DFT results

Q: What does r2SCAN on HSE06 geometries give for a pair made of substitutional nitrogen on the oxygen site and substitutional tantalum on the hafnium site in baddeleyite-type hafnium dioxide (charge -1, spin 1/2, on the O site with 4 Hf at a mean 2.20 Å, about C1 symmetry, nucleus: Hf with 7 O at 2.05 to 2.24 Å, 3.44 Å from the atom with the most spin) (remark: hardly checked against measurements for such a metal; the isotropic part lacks core polarization)?
A: The A_iso(¹⁷⁷Hf) is 19.0 MHz and the axial part (A∥ − A_iso)/2 of the ¹⁷⁷Hf hyperfine tensor is -0.43 MHz.